{"compound": "a regular N atom near the interface of Si4O5N2 on Si(001)", "system": "0.6 Å into the Si from interface 1, total charge +1, reaction: H in a bond of the channel → H on the interface's N", "method": "HSE06 + transition-state theory with a kT/h prefactor", "remark": "one path at one site in one model; the products have a lower arrangement; not checked against measurements", "log10(k_reverse [s⁻¹]) at 125 °C, incl. ZPE": -0.3, "log10(k_reverse [s⁻¹]) at 400 °C, incl. ZPE": 5.3}
{"compound": "carbon dangling bond back-bonded to three silicon atoms near the interface of SiO₂ on the polar basal faces of 4H-SiC (model #3)", "system": "0.7 Å into the 4H-SiC from interface 2, the C face, (000-1), of 4H-SiC against SiO2, total charge +1, reaction: C-H → bare C + H in a nearby bond", "method": "HISS + transition-state theory with a kT/h prefactor", "remark": "one path at one site in one model; the bonds that change differ from those named; the products have a lower arrangement; the same calculation in HSE06 missed its lab check", "log10(k_reverse [s⁻¹]) at 125 °C, incl. ZPE": 2.8, "log10(k_reverse [s⁻¹]) at 400 °C, incl. ZPE": 7.2}
{"compound": "an In dangling bond (backed by two As and one O) near the interface of HfO2 on In-terminated InAs(001)", "system": "0.3 Å into the InAs from interface 1, the upper cation-terminated (001) face of InAs against HfO2, total charge 0, reaction: In• + NH3 → In-NH2 + H", "method": "HSE06 + transition-state theory with a kT/h prefactor", "remark": "one path at one site in one model; the released atom ends up bonded, not free; not checked against measurements", "log10(k_reverse [s⁻¹]) at 125 °C, incl. ZPE": 1.8, "log10(k_reverse [s⁻¹]) at 400 °C, incl. ZPE": 6.5}
{"compound": "an O vacancy near the interface of Al2O3 on In-terminated InP(001)", "system": "0.1 Å into the amorphous Al2O3 from interface 1, the upper cation-terminated (001) face of InP against Al2O3, total charge 0, reaction: the O vacancy + H2 → 2 H on its cations", "method": "HSE06 + transition-state theory with a kT/h prefactor", "remark": "one path at one site in one model; the products have a lower arrangement; not checked against measurements", "log10(k_reverse [s⁻¹]) at 125 °C, incl. ZPE": -0.1, "log10(k_reverse [s⁻¹]) at 400 °C, incl. ZPE": 5.4}
{"compound": "silicon dangling bond backed by two Si and one Ge near the interface of SiO₂ on Si₀.₅Ge₀.₅(001) biaxially strained to Si", "system": "0.8 Å into the Si0.5Ge0.5 from interface 2, total charge +1, reaction: Si-H + H in a bond of the channel → bare Si + H2", "method": "HSE06 + transition-state theory with a kT/h prefactor", "remark": "one path at one site in one model; the H2 is bound to the site; this method missed its lab check", "log10(k_reverse [s⁻¹]) at 125 °C, incl. ZPE": 8.9, "log10(k_reverse [s⁻¹]) at 400 °C, incl. ZPE": 10.7}
{"compound": "oxygen vacancy (V_O) close to the interface of ZnO(11-20) with amorphous Al₂O₃", "system": "2.1 Å into the amorphous Al2O3 from interface 1, total charge +2, reaction: H in the O vacancy + H on a nearby anion → the vacancy + H2", "method": "HSE06 + transition-state theory with a kT/h prefactor", "remark": "one path at one site in one model; only one step of a longer route, starting from an intermediate; not checked against measurements", "log10(k_reverse [s⁻¹]) at 125 °C, incl. ZPE": 8.6, "log10(k_reverse [s⁻¹]) at 400 °C, incl. ZPE": 10.6}
{"compound": "an O vacancy near the interface of GeO2 on Ge(001)", "system": "2.1 Å into the amorphous GeO2 from interface 1, total charge +1, reaction: Ge-H-Ge → Ge-Ge + H on a nearby anion", "method": "r²SCAN + transition-state theory with a kT/h prefactor", "remark": "one path at one site in one model; the products have a lower arrangement; not checked against measurements", "log10(k_reverse [s⁻¹]) at 125 °C, incl. ZPE": -15.3, "log10(k_reverse [s⁻¹]) at 400 °C, incl. ZPE": -3.5}
{"compound": "a regular Al-O bond near the interface of Al2O3 on As-terminated In0.5Ga0.5As(001)", "system": "1.0 Å into the amorphous Al2O3 from interface 1, the upper As-terminated (001) face of In0.5Ga0.5As against Al2O3, total charge 0, reaction: Al-O + HCl → Al-Cl + H-O", "method": "RPBE + transition-state theory with a kT/h prefactor", "remark": "one path at one site in one model; the bonds that change differ from those named; an end point may not be fully relaxed; more than one step, with one saddle converged; not checked against measurements", "log10(k_reverse [s⁻¹]) at 125 °C, incl. ZPE": -7.8, "log10(k_reverse [s⁻¹]) at 400 °C, incl. ZPE": 0.9}
{"compound": "a Si dangling bond (backed by two Si and one O) near the interface of HfSiO4 on Si(001)", "system": "0.6 Å into the Si from interface 2, the lower (001) face of Si against HfSiO4, total charge 0, reaction: Si-Cl + H2O → Si-OH + HCl", "method": "HISS + transition-state theory with a kT/h prefactor", "remark": "one path at one site in one model; more than one step, with one saddle converged; not checked against measurements", "log10(k_reverse [s⁻¹]) at 125 °C, incl. ZPE": 10.9, "log10(k_reverse [s⁻¹]) at 400 °C, incl. ZPE": 12.0}
{"compound": "germanium dangling bond with two Ge neighbors and one O neighbor, near the interface between Ge(001) and Al₂O₃", "system": "0.3 Å into the Ge from interface 2, the lower (001) face of Ge against Al2O3, total charge 0, reaction: Ge-H + HF → Ge-F + H2", "method": "r²SCAN+rVV10 + transition-state theory with a kT/h prefactor", "remark": "one path at one site in one model; the products have a lower arrangement; not checked against measurements", "log10(k_reverse [s⁻¹]) at 125 °C, incl. ZPE": 5.7, "log10(k_reverse [s⁻¹]) at 400 °C, incl. ZPE": 8.9}
{"compound": "unsaturated Si bond (backing atoms Ge, Ge, O) in the vicinity of the boundary between HfO₂/SiO₂ and Si₀.₇₅Ge₀.₂₅(001) constrained to the Si in-plane lattice parameter", "system": "0.4 Å into the Si0.75Ge0.25 from interface 4, the lower (001) face of Si0.75Ge0.25 against SiO2, total charge 0, reaction: Si• + HF → Si-F + H", "method": "r²SCAN + transition-state theory with a kT/h prefactor", "remark": "one path at one site in one model; the released atom ends up bonded, not free; an end point may not be fully relaxed; more than one step, with one saddle converged; not checked against measurements", "log10(k_reverse [s⁻¹]) at 125 °C, incl. ZPE": -19.5, "log10(k_reverse [s⁻¹]) at 400 °C, incl. ZPE": -6.1}
{"compound": "oxygen vacancy near the HfO₂/Si(001) interface", "system": "1.0 Å into the amorphous HfO2 from interface 2, the lower (001) face of Si against HfO2, total charge 0, reaction: the O vacancy + H2 → 2 H on its cations", "method": "r²SCAN + transition-state theory with a kT/h prefactor", "remark": "one path at one site in one model; the H2 is bound to the site; may include a change elsewhere in the stack; not checked against measurements", "log10(k_reverse [s⁻¹]) at 125 °C, incl. ZPE": -3.0, "log10(k_reverse [s⁻¹]) at 400 °C, incl. ZPE": 3.7}
{"compound": "regular Si–O bond near the a-SiO₂/β-Ga₂O₃(-201) interface", "system": "1.7 Å into the amorphous SiO2 from interface 1, total charge 0, reaction: Si-O + H2 → Si-H + H-O", "method": "RPBE + transition-state theory with a kT/h prefactor", "remark": "one path at one site in one model; the bonds that change differ from those named; an end point may not be fully relaxed; more than one step, with one saddle converged; not checked against measurements", "log10(k_reverse [s⁻¹]) at 125 °C, incl. ZPE": -4.8, "log10(k_reverse [s⁻¹]) at 400 °C, incl. ZPE": 2.7}
{"compound": "O-vacancy defect near the interface of an amorphous HfO₂ film on amorphous SiO₂ (model #2)", "system": "2.6 Å into the amorphous HfO2 from interface 1, total charge 0, reaction: the O vacancy + H2 → 2 H on its cations", "method": "HSE06 + transition-state theory with a kT/h prefactor", "remark": "one path at one site in one model; the products have a lower arrangement; not checked against measurements", "log10(k_reverse [s⁻¹]) at 125 °C, incl. ZPE": -18.3, "log10(k_reverse [s⁻¹]) at 400 °C, incl. ZPE": -5.3}
{"compound": "a Ge dangling bond (backed by three Ge) near the interface of SiO2 on Ge(001)", "system": "1.1 Å into the Ge from interface 2, total charge 0, reaction: Ge-H → bare Ge + H in a nearby bond", "method": "HSE06 + transition-state theory with a kT/h prefactor", "remark": "one path at one site in one model; the products have a lower arrangement; not checked against measurements", "log10(k_reverse [s⁻¹]) at 125 °C, incl. ZPE": 6.1, "log10(k_reverse [s⁻¹]) at 400 °C, incl. ZPE": 9.1}
{"compound": "a regular Si-Si bond near the interface of SiO2 on relaxed Si0.25Ge0.75(001)", "system": "0.7 Å into the Si0.25Ge0.75 from interface 2, total charge 0, reaction: Si-Si + H2O → Si-OH + H-Si", "method": "HSE06 + transition-state theory with a kT/h prefactor", "remark": "one path at one site in one model; the bonds that change differ from those named; not checked against measurements", "log10(k_reverse [s⁻¹]) at 125 °C, incl. ZPE": -5.8, "log10(k_reverse [s⁻¹]) at 400 °C, incl. ZPE": 2.1}